r2SCAN run on MoRu4Al3 [P4/mmm] finished: a-axis lattice constant = 4.255 angstrom, c = 6.027 angstrom, crystal density = 8.844 g/cm3, average nearest-neighbor distance ⟨dNN⟩ = 2.605 angstrom
PBEsol run on wurtzite CuH, (0001) in-plane biaxial strain of +1.2% finished: a-axis lattice constant = 2.863 angstrom, c = 4.431 angstrom, crystal density = 6.814 g/cm3, average nearest-neighbor distance ⟨dNN⟩ = 1.719 angstrom, shortest Cu–X distance (X in the first shell) = 1.719 angstrom, longest Cu–neighbour distance in the first coordination sphere = 1.726 angstrom; vs experiment: unstrained CuH (wurtzite, P63mc): a = 2.893, c = 4.614 Å, density 6.39 g/cm³
r2SCAN run on Hf4Fe4Ir2Rh2AlIn3 [Fmm2, No. 42] finished: a-axis lattice constant = 8.876 angstrom, cell length b = 8.894 angstrom, c = 12.56 angstrom, crystal density = 12.72 g/cm3, average nearest-neighbor distance ⟨dNN⟩ = 2.675 angstrom
PBEsol run on CoCu2 [I4/mmm, No. 139] finished: a-axis lattice constant = 2.452 angstrom, c = 11.02 angstrom, crystal density = 9.329 g/cm3, average nearest-neighbor distance ⟨dNN⟩ = 2.452 angstrom
HSE06 run on ZnAl2Te4 [P-42m] finished: a-axis lattice constant = 5.936 angstrom, c = 6.114 angstrom, crystal density = 4.854 g/cm3, average nearest-neighbor distance ⟨dNN⟩ = 2.644 angstrom; vs experiment: ZnAl2Te4 (phase not stated): density 4.955 g/cm³ (x-ray density)
r2SCAN run on La4NiPdN4 [Cmmm, No. 65], (001) in-plane biaxial strain of +1.2% finished: a-axis lattice constant = 5.356 angstrom, cell length b = 12.64 angstrom, c = 5.244 angstrom, crystal density = 7.266 g/cm3, average nearest-neighbor distance ⟨dNN⟩ = 2.177 angstrom, shortest Pd–X distance (X in the first shell) = 2.102 angstrom
r2SCAN run on TiRhCuSn [F-43m, No. 216] finished: a-axis lattice constant = 6.261 angstrom, crystal density = 9.013 g/cm3, average nearest-neighbor distance ⟨dNN⟩ = 2.711 angstrom
PBEsol run on Mn4VFeGe2N2 [I422, No. 97] (remark: doubtful) finished: a-axis lattice constant = 5.223 angstrom, c = 7.808 angstrom, crystal density = 7.794 g/cm3, average nearest-neighbor distance ⟨dNN⟩ = 2.010 angstrom